Calculated properties

Within HSE06, a (11-20)-oriented Ta2NbCN2 surface [#156] (5.9 Å slab) is found to have a work function of 4.36 eV.
Within HSE06, a (11-20) film of CaLa2Ir (about 8 Å thick (on the ordered crystal's own axes)) is found to have a work function of 2.85 eV.
Within vdW-DF3-opt1, intermetallic W7Ag [#65] (remark: doubtful: it includes the strain energy of another functional's geometry) is found to have a formation energy of 0.15 eV per atom.
Within r²SCAN+D3(BJ)-ATM+SOC, a (100)-oriented intermetallic HfNbAg surface [#129] (8.5 Å slab) is found to have a surface energy of 2.26 J/m².
Within HSEsol, a (110)-oriented intermetallic Ta3VW4 surface [#123] (11.2 Å slab) (remark: doubtful: it includes the strain energy of another functional's geometry) is found to have a surface energy of 3.37 J/m².
ordered Zr0.375Ti0.625Si [#6] was studied in r²SCAN, where its formation energy equals -0.84 eV per atom.
Silver substituting for tantalum (Ag_Ta) in wolframite-type GaTaO4 [#13] (substituted fraction x = 1/8) was studied in HSE06 (remark: doubtful: it includes the strain energy of another functional's geometry), where its substitution energy equals 14.30 eV.
Cadmium substituting for gallium (Cd_Ga) (site 1 of 2) in Sr3GaSb3 (strontium gallium antimonide) [#14] (substituted fraction x = 1/8) was studied in MACE-MPA-0 (machine-learned potential), where its substitution energy equals 0.22 eV.
Antimony substituting for bismuth (Sb_Bi) (site 2 of 2) in SrBi2ZrO6 (strontium bismuth zirconium oxide) [#146] (substituted fraction x = 1/8) was studied in N12, where its substitution energy equals -0.15 eV.
A substitutional arsenic impurity (As_Ir) in Ir [#139] (substituted fraction x = 1/36) was studied in HSE06, where its density of states within about 0.4 eV of the Fermi level equals 0.705 states/eV per atom.
Within PBEsol, platinum substituting for rhodium (Pt_Rh) in BiRhF6 (bismuth rhodium fluoride) [#148] (substituted fraction x = 1/4) is found to have a substitution energy of 2.01 eV.
Within PET-OMat-S (machine-learned potential), La3FeC3 (lanthanum iron carbide) [#63] is found to have a formation energy of -0.14 eV per atom.
Within HSE06, ordered AlP0.5Sb0.5 [#160] is found to have a lattice constant a of 4.111 Å, a lattice constant c of 40.47 Å, a density of 3.477 g/cm³, a mean distance to the nearest neighbour of 2.466 Å and a shortest distance between two atoms of 2.372 Å.
The (100) surface of KCuFCl2 [I4/mcm] (3.5 Å film) was studied in r²SCAN, where its surface energy equals 0.24 J/m².
Within r²SCAN, the (010) surface of V3Cr [Immm] (6.2 Å film) is found to have a density of states within about 0.2 eV of the Fermi level of 1.379 states/eV per atom.
Within MVS, a (11-20)-oriented intermetallic SrMgAg2Zn2 surface [#164] (9.0 Å slab) (remark: doubtful) is found to have a density of states within about 0.2 eV of the Fermi level of 0.474 states/eV per atom.